First-principles data

According to HSE06, orthorhombic RhSn10Ge4SbO32 in F222, orthorhombic has a volume of 11.2 Å³ per atom.